Computed values

V_O + H + F complex near the a-HfO<sub>2</sub>/a-In<sub>2</sub>O<sub>3</sub> interface, 0.6 Å deep in a-In<sub>2</sub>O<sub>3</sub>, measured from interface 1 by r2SCAN (remark: one site in one model; one charge is only metastable; the glass itself may hold the carrier; its depth differs with its charge; the same calculation in HSE06 missed its lab check) -> (+2/0) charge transition level above the VBM of amorphous In<sub>2</sub>O<sub>3</sub> 2.10 eV